Computed values

GaScAl2B2N6 (space group Cm) was studied in vdW-DF-cx (remark: doubtful: it includes the strain energy of another functional's geometry), where its ΔH_f equals -1.18 eV atom⁻¹. ordered In0.4Al0.6Sb (space group Imm2, No. 44) was studied in rev-vdW-DF2, where its ΔH_f equals -0.15 eV atom⁻¹. Within PET-MAD-S 1.6 (machine-learned potential), Hf2NbTa2C5 (space group Imm2) is found to have a ΔH_f of -0.90 eV atom⁻¹. Within MACE-MPA-0+D3(BJ) (machine-learned potential), Zr2GeSi3O12 (space group P2, No. 3) is found to have a ΔH_f of -2.89 eV atom⁻¹. Within MACE-MPA-0 (machine-learned potential), Hf5ScFeSb2 (space group Amm2) is found to have a ΔH_f of -0.42 eV atom⁻¹. scandium indium oxide (ScIn3O6) (space group R3, No. 146) was studied in PBEsol, where its ΔH_f equals -2.14 eV atom⁻¹. Within PBE, TaGeSi (space group P3_212, No. 153) (remark: doubtful: it includes the strain energy of another functional's geometry) is found to have a ΔH_f of -0.30 eV atom⁻¹. Ga7AlP3As5 (space group Pm) was studied in PBE (remark: doubtful: it includes the strain energy of another functional's geometry), where its ΔH_f equals -0.38 eV atom⁻¹. A free-standing 2D crystal of BiSb3S3Te3 (space group Cm, No. 8) (layer number N = 1) was studied in PET-MAD-S 1.6+D3(BJ) (machine-learned potential), where its ΔH_f equals -0.15 eV atom⁻¹. A free-standing 2D crystal of 3R-niobium disulphide (space group R3m, No. 160) (layer number N = 1) was studied in r2SCAN (remark: doubtful: it includes the strain energy of another functional's geometry), where its ΔH_f equals -1.14 eV atom⁻¹. Within r2SCAN, PtPdSe2S2 (space group P-1, No. 2) (remark: doubtful: it includes the strain energy of another functional's geometry) is found to have a ΔH_f of -0.34 eV atom⁻¹. Within WC, the Ti-Nb-Ru compound TiNbRu2 (space group Fm-3m, No. 225) (remark: doubtful: it includes the strain energy of another functional's geometry) is found to have a ΔH_f of -0.46 eV atom⁻¹.